DFT results

With DFT (r2SCAN), we obtain for tetragonal NiRhP (P4/nmm) (r2SCAN structure) a mean Fermi velocity of 6.51 ×10⁵ m/s. With ωB97M-V//r2SCAN+rVV10, we obtain for SiH2 adsorbed on Si(111), with one H on each top Si atom (coverage 0.87 per nm², reacted: SiH3 (with H from the surface, on Si)) (remark: not checked against measurements) a reactive adsorption energy from the gas (negative if exothermic) of -2.71 eV.